Within GGA-PBEsol, hexasodium disilicate [P2/c] (biaxial ε∥ = +1%, (001) plane) is found to have an electron effective mass m* of 0.46 m_e. Ga2AlB2N5 [R3m] (at 9 GPa) was studied in vdW-DF3-opt2, where its electron effective mass m* equals 0.42 m_e.